Simulation summary

InSc2YN4 (space group I4/mmm, #139) was studied in DFT (PBEsol), where its second-order elastic constant C33 equals 339.8 GPa, its second-order elastic constant C44 equals 126.3 GPa, its Poisson's ratio (Hill) equals 0.234, its isotropic aggregate VP equals 7.760 km s⁻¹, its speed of sound (shear waves, polycrystal) equals 4.570 km s⁻¹ and its Debye temperature (elastic) equals 651.4 K.